Computed values

alpha-aluminum oxide [R$\bar{3}$c], Os-for-Al substitution (OsAl), charge +3, spin 1, about C1 symmetry, nucleus: O with 1 Os at 1.83 Å and 3 Al at 1.93 to 2.17 Å, 1.83 Å from the atom with the most spin; PBEsol on HSE06 geometries (remark: the sign means little, as η is near 1); quadrupole coupling eQVzz/h of ¹⁷O -2.39 MHz
monoclinic ZrO2 [P21/c], Ti on Zr's site next to a vacancy of O, charge +1, spin 1/2, on the O site with 3 Zr at a mean 2.09 Å, about C1 symmetry, nucleus: O with 1 Ti at 1.95 Å and 2 Zr at 2.11 to 2.17 Å, 1.95 Å from the atom with the most spin; hybrid DFT (HSE06) (remark: the sign means little, as η is near 1); quadrupole coupling eQVzz/h of ¹⁷O -1.27 MHz; field-gradient asymmetry η 0.95
ordered Hf$_{0.5}$Zr$_{0.5}$O$_2$ [Pc], Co-for-Hf substitution (CoHf), polar orthorhombic phase, Hf and Zr in alternate (001) planes, charge 0, spin 5/2, about C1 symmetry, nucleus: O with 1 Co at 2.00 Å, 1 Hf at 2.35 Å and 1 Zr at 2.37 Å, 2.0 Å from the atom with the most spin; r2SCAN on HSE06 geometries (remark: a lower, rearranged state exists); quadrupole coupling eQVzz/h of ¹⁷O -9.79 MHz; net spin on the atom (in its Voronoi cell) 0.822 electrons
HfO2 [Pca21], Si on Hf's site next to Si on Hf's site, charge -1, spin 1/2, about C1 symmetry, nucleus: O with 2 Si at 1.69 to 1.81 Å and 1 Hf at 2.53 Å, 1.69 Å from the atom with the most spin; PBEsol on HSE06 geometries (remark: this charge is never the stable one; the electron may be partly the host's own; the sign means little, as η is near 1); quadrupole coupling eQVzz/h of ¹⁷O -4.78 MHz
β-gallium(III) oxide, Ca-for-Ga substitution (CaGa), charge 0, spin 1/2, on the Ga site with 6 O at a mean 2.00 Å, about C1 symmetry, nucleus: O with 2 Ga at 1.91 to 2.07 Å and 1 Ca at 2.32 Å, with the most spin; r2SCAN on HSE06 geometries; quadrupole coupling eQVzz/h of ¹⁷O -11.3 MHz; net spin on the atom (in its Voronoi cell) 0.714 electrons
cubic yttria [Ia$\bar{3}$], Zr–vacancy defect pair (ZrY–VO), charge 0, spin 1/2, on the Y site with 6 O at a mean 2.28 Å, about C1 symmetry, nucleus: O with 4 Y at 2.23 to 2.30 Å, 4.28 Å from the atom with the most spin; r2SCAN on HSE06 geometries; quadrupole coupling eQVzz/h of ¹⁷O -0.88 MHz; net spin on the atom (in its Voronoi cell) 0.042 electrons
α-quartz silica, C–Zr defect pair (CSi–ZrSi), charge -1, spin 1/2, about C1 symmetry, nucleus: O with 1 C at 1.31 Å and 1 Zr at 2.00 Å, 1.31 Å from the atom with the most spin; r2SCAN on HSE06 geometries (remark: a lower, rearranged state exists); quadrupole coupling eQVzz/h of ¹⁷O -7.65 MHz; net spin on the atom (in its Voronoi cell) 0.089 electrons
alpha-quartz GeO2 [P3121], F on O's site next to a vacancy of Ge, charge 0, spin 1/2, about C1 symmetry, nucleus: O with 1 Ge at 1.77 Å, with the most spin; r2SCAN on HSE06 geometries; quadrupole coupling eQVzz/h of ¹⁷O -14.3 MHz; net spin on the atom (in its Voronoi cell) 0.931 electrons
anatase titanium dioxide [I4$_1$/amd], Cr-for-Ti substitution (CrTi), charge +2, spin 1, about Cs symmetry, nucleus: O with 1 Cr at 2.01 Å and 2 Ti at 2.13 to 2.24 Å, 2.01 Å from the atom with the most spin; r2SCAN on HSE06 geometries (remark: a lower, rearranged state exists; the ground state is unsure); quadrupole coupling eQVzz/h of ¹⁷O -12.3 MHz; net spin on the atom (in its Voronoi cell) 0.813 electrons
tetragonal zirconium silicate (ZrSiO$_4$) [I4$_1$/amd], Y-for-Zr substitution (YZr), charge 0, spin 1/2, about C1 symmetry, nucleus: O with 1 Si at 1.66 Å and 2 Zr at 2.22 to 2.29 Å, 2.32 Å from the atom with the most spin; r2SCAN on HSE06 geometries (remark: the defect's images may have set the spin's place; the sign means little, as η is near 1); quadrupole coupling eQVzz/h of ¹⁷O 3.81 MHz
bixbyite indium(III) oxide [Ia$\bar{3}$], Al–Mo defect pair (AlIn–MoIn), charge +1, spin 1, on the In site with 6 O at a mean 2.18 Å and the In site with 6 O at a mean 2.19 Å, about C1 symmetry, nucleus: O with 1 Mo at 2.01 Å, 1 Al at 2.15 Å and 2 In at 2.25 to 2.28 Å, 2.01 Å from the atom with the most spin; r2SCAN on HSE06 geometries (remark: the sign means little, as η is near 1); quadrupole coupling eQVzz/h of ¹⁷O -2.64 MHz
rutile tin dioxide, Zn-for-Sn substitution (ZnSn), charge +1, spin 3/2, about Cs symmetry, nucleus: O with 2 Sn at 2.18 to 2.19 Å and 1 Zn at 2.28 Å, 2.88 Å from the atom with the most spin; r2SCAN on HSE06 geometries (remark: a lower, rearranged state exists); quadrupole coupling eQVzz/h of ¹⁷O -11.4 MHz; net spin on the atom (in its Voronoi cell) 0.815 electrons
magnesium oxide (MgO), Li–vacancy defect pair (LiMg–VMg), charge 0, spin 1/2, about C2v symmetry, nucleus: O with 1 O at 1.33 Å, 1 Li at 2.07 Å and 2 Mg at 2.32 Å, with the most spin, mean of 2 alike; DD-PBE0 on HSE06 geometries (remark: the sign means little, as η is near 1); quadrupole coupling eQVzz/h of ¹⁷O 15.6 MHz
zinc oxide (ZnO), Os-for-Zn substitution (OsZn), charge +1, spin 3/2, about Cs symmetry, nucleus: O with 3 Zn at 1.95 to 2.07 Å and 1 Os at 1.96 Å, 1.96 Å from the atom with the most spin, mean of 2 alike; hybrid DFT (HSE06) (remark: the ground state is unsure; the sign means little, as η is near 1); quadrupole coupling eQVzz/h of ¹⁷O -1.67 MHz; field-gradient asymmetry η 0.97
zircon-type hafnium silicate, B–H defect pair ($\mathrm{B_{Si}}$–$\mathrm{H_{i}}$), charge +1, spin 1/2, about C1 symmetry, nucleus: O with 1 Si at 1.63 Å and 2 Hf at 2.09 to 2.33 Å, 2.87 Å from the atom with the most spin; DD-PBE0 on HSE06 geometries (remark: the sign means little, as η is near 1); quadrupole coupling eQVzz/h of ¹⁷O -2.77 MHz
hexagonal lanthana, Ge–vacancy defect pair (GeLa–VO), charge 0, spin 1/2, on the O site with 4 La at a mean 2.39 Å, about Cs symmetry, nucleus: O with 1 Ge at 1.91 Å and 3 La at 2.49 to 2.64 Å, 1.91 Å from the atom with the most spin, mean of 2 alike; r2SCAN on HSE06 geometries (remark: this charge is never the stable one); quadrupole coupling eQVzz/h of ¹⁷O -3.64 MHz; net spin on the atom (in its Voronoi cell) 0.052 electrons